DFT results

free pair of neutral lithium and sulfur atoms, vs. Ecm, classical scattering on the repulsive part of V(r), lowest state found by scalar-relativistic CCSD(T) (remark: not checked against measurements; less sure, as one determinant describes the pair poorly) → cross section for momentum transfer at an energy of 1000 eV 0.248 Å², cross section for momentum transfer at an energy of 3000 eV 0.0761 Å²
an isolated pair of neutral Se and Xe atoms, lowest electronic state found, classical scattering by the repulsive part of the potential, by centre-of-mass energy by scalar-relativistic MP2 (remark: not checked against measurements) → cross section for momentum transfer at an energy of 100 eV 5.33 Å², cross section for momentum transfer at an energy of 300 eV 3.28 Å²
free pair of neutral niobium and silver atoms, vs. Ecm, classical scattering on the repulsive part of V(r), lowest state found by scalar-relativistic CCSD(T) (remark: not checked against measurements) → cross section for momentum transfer at an energy of 100 eV 4.80 Å², cross section for momentum transfer at an energy of 300 eV 3.10 Å², cross section for momentum transfer at an energy of 1000 eV 1.80 Å², cross section for momentum transfer at an energy of 3000 eV 0.970 Å²
an isolated pair of neutral Cr and W atoms, lowest electronic state found, classical scattering by the repulsive part of the potential, by centre-of-mass energy by scalar-relativistic PBE0 (remark: not checked against measurements) → cross section for momentum transfer at an energy of 100 eV 3.79 Å², cross section for momentum transfer at an energy of 300 eV 2.55 Å², cross section for momentum transfer at an energy of 1000 eV 1.50 Å², cross section for momentum transfer at an energy of 3000 eV 0.826 Å²
free pair of neutral barium and iridium atoms, vs. Ecm, classical scattering on the repulsive part of V(r), lowest state found by scalar-relativistic CCSD(T) (remark: not checked against measurements) → cross section for momentum transfer at an energy of 100 eV 5.58 Å², cross section for momentum transfer at an energy of 300 eV 3.81 Å²
free pair of neutral carbon and cobalt atoms, vs. Ecm, classical scattering on the repulsive part of V(r), lowest state found by scalar-relativistic LDA (remark: not checked against measurements) → cross section for momentum transfer at an energy of 100 eV 1.71 Å², cross section for momentum transfer at an energy of 300 eV 1.04 Å², cross section for momentum transfer at an energy of 1000 eV 0.495 Å², cross section for momentum transfer at an energy of 3000 eV 0.204 Å²
free pair of neutral nickel and bromine atoms, vs. Ecm, classical scattering on the repulsive part of V(r), lowest state found by scalar-relativistic r²SCAN (remark: not checked against measurements) → cross section for momentum transfer at an energy of 100 eV 3.62 Å², cross section for momentum transfer at an energy of 300 eV 2.32 Å², cross section for momentum transfer at an energy of 1000 eV 1.30 Å², cross section for momentum transfer at an energy of 3000 eV 0.662 Å²
an isolated pair of neutral Ge and Zr atoms, lowest electronic state found, classical scattering by the repulsive part of the potential, by centre-of-mass energy by scalar-relativistic Hartree-Fock (remark: not checked against measurements) → cross section for momentum transfer at an energy of 100 eV 4.49 Å², cross section for momentum transfer at an energy of 300 eV 2.72 Å², cross section for momentum transfer at an energy of 1000 eV 1.45 Å², cross section for momentum transfer at an energy of 3000 eV 0.776 Å²
free pair of neutral cesium and osmium atoms, vs. Ecm, classical scattering on the repulsive part of V(r), lowest state found by scalar-relativistic CCSD(T) (remark: not checked against measurements) → cross section for momentum transfer at an energy of 100 eV 5.79 Å²
free pair of neutral lithium and silicon atoms, vs. Ecm, classical scattering on the repulsive part of V(r), lowest state found by scalar-relativistic CCSD(T) (remark: not checked against measurements) → cross section for momentum transfer at an energy of 100 eV 1.36 Å², cross section for momentum transfer at an energy of 300 eV 0.650 Å², cross section for momentum transfer at an energy of 1000 eV 0.219 Å², cross section for momentum transfer at an energy of 3000 eV 0.0659 Å²
free pair of neutral sulfur and vanadium atoms, vs. Ecm, classical scattering on the repulsive part of V(r), lowest state found by scalar-relativistic LDA (remark: not checked against measurements) → cross section for momentum transfer at an energy of 100 eV 3.05 Å², cross section for momentum transfer at an energy of 300 eV 1.85 Å², cross section for momentum transfer at an energy of 1000 eV 0.885 Å², cross section for momentum transfer at an energy of 3000 eV 0.396 Å²
free pair of neutral fluorine and bismuth atoms, vs. Ecm, classical scattering on the repulsive part of V(r), lowest state found by scalar-relativistic LDA (remark: not checked against measurements) → cross section for momentum transfer at an energy of 100 eV 3.50 Å², cross section for momentum transfer at an energy of 300 eV 2.15 Å², cross section for momentum transfer at an energy of 1000 eV 1.10 Å², cross section for momentum transfer at an energy of 3000 eV 0.540 Å²
an isolated pair of neutral C and Lu atoms, lowest electronic state found, classical scattering by the repulsive part of the potential, by centre-of-mass energy by scalar-relativistic PBE0 (remark: not checked against measurements) → cross section for momentum transfer at an energy of 100 eV 2.53 Å², cross section for momentum transfer at an energy of 300 eV 1.54 Å², cross section for momentum transfer at an energy of 1000 eV 0.767 Å², cross section for momentum transfer at an energy of 3000 eV 0.359 Å²
free pair of neutral sodium and silver atoms, vs. Ecm, classical scattering on the repulsive part of V(r), lowest state found by scalar-relativistic r²SCAN (remark: not checked against measurements) → cross section for momentum transfer at an energy of 100 eV 3.52 Å², cross section for momentum transfer at an energy of 300 eV 2.06 Å², cross section for momentum transfer at an energy of 1000 eV 1.02 Å², cross section for momentum transfer at an energy of 3000 eV 0.482 Å²
free pair of neutral iron and niobium atoms, vs. Ecm, classical scattering on the repulsive part of V(r), lowest state found by scalar-relativistic CCSD(T) (remark: not checked against measurements; less sure, as one determinant describes the pair poorly) → cross section for momentum transfer at an energy of 100 eV 3.50 Å², cross section for momentum transfer at an energy of 300 eV 2.31 Å², cross section for momentum transfer at an energy of 1000 eV 1.35 Å², cross section for momentum transfer at an energy of 3000 eV 0.707 Å²
free pair of neutral nitrogen and chlorine atoms, vs. Ecm, classical scattering on the repulsive part of V(r), lowest state found by scalar-relativistic MP2 (remark: not checked against measurements) → cross section for momentum transfer at an energy of 100 eV 2.01 Å², cross section for momentum transfer at an energy of 300 eV 1.14 Å², cross section for momentum transfer at an energy of 1000 eV 0.464 Å², cross section for momentum transfer at an energy of 3000 eV 0.182 Å²